First-principles data

Zn-doped Si3Ge (P-4m2, 6.25% of Ge sites substituted, 7.5×10²⁰ cm⁻³), chemically ordered alloy, periodic neutral impurities, r2SCAN lattice of the undoped host, spin-orbit coupling neglected
functional: LAK on r²SCAN geometries
remark: not checked against measurements
Fermi level below the valence band edge (undoped host with as many holes in rigid bands): 0.422 eV
density of states at the Fermi level (undoped host with as many holes in rigid bands): 6e+21 per eV per cm³

Ge (Fd-3m) with Cd on 1.56% of the Ge sites (6.8×10²⁰ cm⁻³), periodic array of neutral dopants, at the undoped r2SCAN lattice, no spin-orbit coupling, conduction band edge taken at L
functional: LAK on r²SCAN geometries
remark: not checked against measurements; the band is ill-defined at some k-points; the Fermi level is uncertain
Fermi level below the valence band edge: 0.405 eV
Fermi level below the conduction band edge: 0.922 eV

F-43m CdTe containing 4.5×10²⁰ cm⁻³ of Li_Cd defects (3.12% of Cd sites), neutral dopants in a periodic supercell, lattice constants fixed at the undoped r2SCAN+rVV10 values, without SOC
functional: HSE06 on r²SCAN geometries
remark: not checked against measurements
Fermi level below the valence band edge (undoped host with as many holes in jellium): 0.133 eV

SiGe (F-43m) with Be on 1.56% of the Si sites (3.7×10²⁰ cm⁻³), ordered alloy, periodic array of neutral dopants, at the undoped r2SCAN lattice, no spin-orbit coupling
functional: DFT-r2SCAN
remark: not checked against measurements
Fermi level below the valence band edge (undoped host with as many holes in jellium): 0.295 eV

BP (F-43m) with Be on 6.25% of the B sites (2.7×10²¹ cm⁻³), periodic array of neutral dopants, at the undoped r2SCAN lattice, no spin-orbit coupling
functional: TASK on r²SCAN geometries
remark: not checked against measurements
Fermi level below the valence band edge (undoped host with as many holes in rigid bands): 0.623 eV
density of states at the Fermi level (undoped host with as many holes in rigid bands): 7e+21 per eV per cm³

Sb-doped 2H-WSe2 (P63/mmc, 6.25% of Se sites substituted, 2.0×10²¹ cm⁻³), bulk layered structure, periodically repeated neutral impurities, r2SCAN+rVV10 lattice of the pure host, spin-orbit coupling not included
functional: HSE06 on r²SCAN+rVV10 geometries
remark: not checked against measurements
Fermi level below the valence band edge (undoped host with as many holes in rigid bands): 0.462 eV
density of states at the Fermi level (undoped host with as many holes in rigid bands): 1.1e+22 per eV per cm³

F-43m SiGe containing 7.3×10²⁰ cm⁻³ of Cd_Ge defects (3.12% of Ge sites), chemically ordered alloy, periodic neutral impurities, r2SCAN lattice of the undoped host, spin-orbit coupling neglected
functional: TASK on r²SCAN geometries
remark: not checked against measurements
Fermi level below the valence band edge (undoped host with as many holes in jellium): 0.498 eV

zinc-doped BAs (F-43m) with a dopant concentration of 5.7×10²⁰ atoms/cm³ (1.56% of the boron replaced), neutral dopants in a periodic supercell, undoped r2SCAN lattice parameters, without SOC
functional: LAK on r²SCAN geometries
remark: not checked against measurements
Fermi level below the valence band edge: 0.222 eV
Fermi level below the conduction band edge: 1.786 eV